Q: What does RPBE give for rock-salt BaS [Fm-3m] (-0.75% biaxial strain in the (111) plane)?
A: The effective mass of electrons is 0.46 m_0.

Task: estimate the DFT-PBEsol result for C4 Si3 Ti1 [P-4m2].
Answer: m_h* (harmonic average over directions) 0.655 m_0, Hill-averaged shear modulus G_H 94.50 GPa, modulus of elasticity (Hill average) 245.8 GPa, elastic constant C11 431.3 GPa and elastic constant C12 42.93 GPa

Q: What does PET-OMAD-S (machine-learned potential) give for alpha-gallium nitride (-2% uniaxial strain parallel to [0001])?
A: The energy relative to the unstrained structure is 4.793 meV atom⁻¹ and the tension-positive uniaxial stress is -6.755 GPa.

Q: What does DFT-PBEsol give for zirconium silicon sulfide [P4/nmm]?
A: The Hill-averaged shear modulus G_H is 95.68 GPa, the modulus of elasticity (Hill average) is 234.0 GPa, the elastic constant C11 is 268.7 GPa, the elastic constant C12 is 85.11 GPa, the elastic constant C13 is 81.78 GPa and the elastic constant C33 is 234.1 GPa.